We ran HSE06 on r2SCAN geometries on a Ga atom (neighbours O at 1.84, 1.87, 1.91 and 1.93 Å; nearest metal Ga at 2.94 Å; 1.76 Å from the defect) at an O vacancy (charge +1; the missing O was bonded to 3 Ga; nearest metals Ga at 1.7 Å, Ga at 1.8 Å, Ga at 2.1 Å, Ga at 3.1 Å and Ga at 3.1 Å) in am-Ga2O3 (remark: not checked against measurements; a learned potential made the glass; this method's Ga and In couplings were 30 to 70% too small in two measured radicals; the isotropic part lacks core polarization; this form is never the stable one in HSE06) and found that its isotropic ⁶⁹Ga hyperfine coupling is 265 MHz, its principal ⁶⁹Ga hyperfine value (smallest in size) is 251 MHz, its principal ⁶⁹Ga hyperfine value (middle in size) is 253 MHz and its principal ⁶⁹Ga hyperfine value (largest in size) is 290 MHz.
When a Ga atom (neighbours O at 1.82, 1.85 and 1.87 Å; nearest metal Zn at 2.81 Å; 1.49 Å from the defect) with the most spin in its sphere at an O vacancy (charge +1; the missing O was bonded to 1 In, 1 Ga and 1 Zn; nearest metals Ga at 1.5 Å, Zn at 2.0 Å, In at 2.4 Å, Zn at 3.0 Å and In at 3.6 Å) in low-density amorphous structure of InGaZnO4 at 5.24 grams per cubic centimetre is calculated with LAK on r2SCAN geometries (remark: not checked against measurements; a learned potential made the glass; the isotropic part lacks core polarization; this form is never the stable one in HSE06), the isotropic ⁶⁹Ga hyperfine coupling is 1552 MHz, the principal ⁶⁹Ga hyperfine value (smallest in size) is 1483 MHz, the principal ⁶⁹Ga hyperfine value (middle in size) is 1484 MHz and the principal ⁶⁹Ga hyperfine value (largest in size) is 1688 MHz.